Calculated properties

r²SCAN+rVV10 predicts that a (001)-oriented SrRuO3/P4mm-PbTiO3/SrRuO3 heterostructure with SrO-terminated electrodes under short-circuit boundary conditions (17 cation planes thick, ending in TiO2, cubic perovskite SrRuO3 strained to fit the film, abrupt single-domain model, with Sn in place of all the outermost cations at its top interface, polarized away from the top interface) (remark: the same calculation in HSE06 missed its lab check; sensitive to spin; carriers spilled into the film in r2SCAN+rVV10, so barriers and fields reflect a pinned band edge, not the interface) has an electron barrier (interface that the polarization points away from) of 1.27 eV, an electron barrier (interface that the polarization points toward) of -0.23 eV, a hole barrier (interface that the polarization points away from) of 0.68 eV and a hole barrier (interface that the polarization points toward) of 2.18 eV. RPBE on r²SCAN+rVV10 geometries predicts that a shorted capacitor of tetragonal (P4mm) BaTiO3 (001) between RuO2-ended SrRuO3(001) electrodes (17 cation planes thick, ending in BaO, cubic perovskite SrRuO3 strained to fit the film, abrupt single-domain model, with Sr in place of all the outermost cations at its top interface, polarized toward the top interface) (remark: the same calculation in HSE06 missed its lab check; sensitive to spin; a band edge may be pinned at the Fermi level) has an electron barrier (interface that the polarization points away from) of 0.86 eV, an electron barrier (interface that the polarization points toward) of 0.17 eV, a hole barrier (interface that the polarization points away from) of 1.03 eV and a hole barrier (interface that the polarization points toward) of 1.71 eV. r²SCAN+rVV10 predicts that an MFM capacitor at V = 0 (film: Pca21 HfO2 (001), both electrodes: ZrN (111) with N termination) (8 cation layers, rock-salt ZrN strained to match the film, abrupt interfaces, single domain, polarization referenced to cubic fluorite) (remark: the same calculation in HSE06 missed its lab check; the electrode is strained by up to 6.9%; an electrode reconstructed) has an electron barrier (interface that the polarization points away from) of 2.59 eV, an electron barrier (interface that the polarization points toward) of 3.79 eV, a hole barrier (interface that the polarization points away from) of 2.45 eV and a hole barrier (interface that the polarization points toward) of 1.24 eV. PBEsol with a finer k-mesh on r²SCAN+rVV10 geometries gives the short-circuited Mo(110)/Pca2_1-ZrO2(001)/Mo(110) heterostructure (8-cation-plane slab, molybdenum in the bcc structure strained in plane to fit the ferroelectric, abrupt interfaces, no domain walls, polarization taken relative to the cubic CaF2-type phase) (remark: the same calculation in HSE06 missed its lab check) an electron barrier (interface that the polarization points away from) of 1.25 eV, an electron barrier (interface that the polarization points toward) of 1.07 eV, a hole barrier (interface that the polarization points away from) of 2.60 eV and a hole barrier (interface that the polarization points toward) of 2.77 eV. PBEsol with a finer k-mesh on r²SCAN+rVV10 geometries gives the short-circuited CoSi2(111)/wz-Al0.75Sc0.25N(0001)/CoSi2(111) heterostructure with each electrode terminated by its Si plane (8 cation planes thick, ordered alloy with zigzag chains of the rarer cation, fluorite-type CoSi2 strained to fit the film, abrupt single-domain model) (remark: the same calculation in HSE06 missed its lab check; an electrode reconstructed) an electron barrier (interface that the polarization points away from) of 1.14 eV, an electron barrier (interface that the polarization points toward) of 1.54 eV, a hole barrier (interface that the polarization points away from) of 2.45 eV and a hole barrier (interface that the polarization points toward) of 2.05 eV. TASK on r²SCAN+rVV10 geometries gives (0001)-oriented wurtzite-type AlN between Ru(0001) electrodes at zero bias (8 cation planes thick, hcp Ru strained to fit the film, abrupt single-domain model) (remark: the same calculation in HSE06 missed its lab check; sensitive to the k-mesh) an electron barrier (interface that the polarization points away from) of 3.88 eV, an electron barrier (interface that the polarization points toward) of 4.01 eV, a hole barrier (interface that the polarization points away from) of 2.13 eV and a hole barrier (interface that the polarization points toward) of 2.00 eV. LDA on r²SCAN+rVV10 geometries predicts that a shorted capacitor of wurtzite Al0.75Sc0.25N (0001) between Zr(0001) electrodes (8 cation planes thick, ordered alloy with zigzag chains of the rarer cation, hcp Zr strained to fit the film, single domain) (remark: the same calculation in HSE06 missed its lab check; an interface reacted) has an electron barrier (interface that the polarization points away from) of 0.60 eV, an electron barrier (interface that the polarization points toward) of 1.40 eV, a hole barrier (interface that the polarization points away from) of 3.03 eV and a hole barrier (interface that the polarization points toward) of 2.22 eV. PBEsol on r²SCAN+rVV10 geometries predicts that a shorted capacitor of wurtzite AlN (0001) between Co-ended CoSi2(001) electrodes (8 cation planes thick, fluorite-type CoSi2 strained to fit the film, abrupt single-domain model) (remark: the same calculation in HSE06 missed its lab check; an electrode reconstructed) has an electron barrier (interface that the polarization points away from) of 3.05 eV, an electron barrier (interface that the polarization points toward) of 1.78 eV, a hole barrier (interface that the polarization points away from) of 1.13 eV and a hole barrier (interface that the polarization points toward) of 2.40 eV. RPBE on r²SCAN+rVV10 geometries predicts that a shorted capacitor of wurtzite AlN (0001) between Pt(001) electrodes (8 cation planes thick, fcc Pt strained to fit the film, abrupt single-domain model) (remark: the same calculation in HSE06 missed its lab check) has an electron barrier (interface that the polarization points away from) of 3.00 eV, an electron barrier (interface that the polarization points toward) of 3.15 eV, a hole barrier (interface that the polarization points away from) of 1.34 eV and a hole barrier (interface that the polarization points toward) of 1.19 eV. PBEsol with a finer k-mesh on r²SCAN+rVV10 geometries predicts that (0001)-oriented wurtzite-type GaN between Co(0001) electrodes at zero bias (8 cation planes thick, hcp Co strained to fit the film, abrupt single-domain model) (remark: the same calculation in HSE06 missed its lab check; an electrode reconstructed; in GaN, electron barriers came out too high and hole barriers too low) has an electron barrier (interface that the polarization points away from) of 0.57 eV, an electron barrier (interface that the polarization points toward) of 1.01 eV, a hole barrier (interface that the polarization points away from) of 1.33 eV and a hole barrier (interface that the polarization points toward) of 0.89 eV. PBEsol with a finer k-mesh on r²SCAN+rVV10 geometries gives a wurtzite-phase AlN(0001) capacitor with SrO-terminated SrMoO3(001) top and bottom electrodes shorted together (8 cation planes thick, cubic perovskite SrMoO3 strained to fit the film, single domain) (remark: the same calculation in HSE06 missed its lab check; an electrode reconstructed; an interface reacted; sensitive to spin) an electron barrier (interface that the polarization points away from) of 3.47 eV, an electron barrier (interface that the polarization points toward) of 0.29 eV, a hole barrier (interface that the polarization points away from) of 0.62 eV and a hole barrier (interface that the polarization points toward) of 3.80 eV. HSE06 band edges on the r²SCAN+rVV10 line-up gives a wurtzite Al0.67Sc0.33N(0001) capacitor with Ti-terminated TiB2(0001) electrodes under short-circuit boundary conditions (8 cation layers thick, ordered alloy with zigzag minority-cation chains, AlB2-type TiB2 strained to match the film, abrupt interfaces, single domain) (remark: this method missed its lab check; the electrode is strained by up to 6.8%; sensitive to spin) an electron barrier (interface that the polarization points away from) of 0.90 eV, an electron barrier (interface that the polarization points toward) of 2.09 eV, a hole barrier (interface that the polarization points away from) of 3.43 eV and a hole barrier (interface that the polarization points toward) of 2.25 eV.